Computed values

Calculations on AuPt2Sn (space group P4/mmm, no. 123) with optB88-vdW (remark: without LO-TO splitting) yield an ω_max(Γ) of 155 cm-1.
Calculations on Lu3ScB8 (space group P6/mmm, no. 191) with HISS (remark: doubtful) yield a highest zone-center phonon frequency of the computed cell of 806.8 cm-1.
Calculations on Zr3MnO (space group Pm-3m, no. 221) with rSCAN (remark: doubtful: it includes the strain energy of another functional's geometry) yield an enthalpy of formation of -1.18 eV/atom.
With DFT (PBEsol), we obtain for arsenic pentasulfide (space group Fdd2, no. 43) an a of 10.55 Å, a b of 22.46 Å, a unit cell dimension c of 6.436 Å, a ρ of 2.703 g/cm3 and an average distance from each atom to its closest neighbor of 2.147 Å.